DFT results

formula  symmetry  system  method  remark  formation enthalpy [eV]
In8N7As  Pm  neutral missing indium atom (site 5 of 8), pure-element reservoirs, 32-atom supercell  HSE06  doubtful: it includes the strain energy of another functional's geometry  4.7